Calculated properties

r2SCAN+rVV10 predicts that the reaction C2H2(g) → C2H2* (addition to dangling bonds; one C atom bonds to each site) at an atom of a step's edge and a top atom bonded to it (bare C and bare Si) on otherwise H-terminated 4H-SiC(0001) with bilayer steps (2.62 nm² supercell) has a C-C bond length of the newly formed bond in the product of 1.53 Å and a formed C-Si bond length in the final state (FS) of 1.86 Å.